Calculated properties

LiAg2, (001) film, about 14 Å thick ({0001} on the underlying hexagonal axes), with Au for the outermost Ag by GGA-PBEsol -> density of states within about 0.2 eV of the Fermi level 0.285 states/eV per atom
MoV4Ta (space group F-43m, No. 216) by GGA-PBEsol -> lattice constant a 6.992 Å
Mg3Zn2HgO6 (space group C2) by revPBE+D3(BJ) (remark: doubtful: it includes the strain energy of another functional's geometry) -> energy of mixing from MgZnO2 and MgHgO2 in the P-4m2 structure 1.419 meV/atom
Ga3InSe2S2 (space group Pm, No. 6), nanosheet, 2 layers by GGA-PBE -> ionization potential 5.53 eV
TiHfGe2(010) surface (space group Amm2, No. 38), 7.6 Å film by AM05 (remark: doubtful: it includes the strain energy of another functional's geometry) -> surface energy 1.82 J/m²
Zn17LuDy (space group R3m, No. 160) by GGA-PBEsol -> density 8.393 g/cm³, mean distance to the nearest neighbour 2.578 Å, lattice constant a 8.777 Å, lattice constant c 12.89 Å, mean distance from Lu to its 19 nearest neighbours 3.207 Å, mean distance from Dy to its 19 nearest neighbours 3.212 Å
TaTiSr2O6 (space group P4/mmm, No. 123), bismuth dopant on a strontium site (Bi_{Sr}), 12.5% Bi by GGA-PBEsol -> density of states within about 0.4 eV of the Fermi level 0.252 states/eV per atom
IrO2, film with its surfaces parallel to the (100) planes, about 9 Å thick, with Se for the outermost O by GGA-PBE -> work function 4.93 eV
PtRh (space group P4/mmm, No. 123) by r²SCAN -> resistivity times mean free path, ρλ (along c) 3.232 10⁻¹⁶ Ω m²
Ga2In2SbP3 (space group Cmm2, No. 35) by LDA -> volume 24.1 Å³ per atom
YBe2N2Br (space group P-6m2, No. 187) by r²SCAN -> lattice constant a 3.154 Å, lattice constant c 8.717 Å
Al3Ga2P4As (space group R3m, No. 160) by PET-OMat-S (machine-learned potential) -> bulk modulus 76 GPa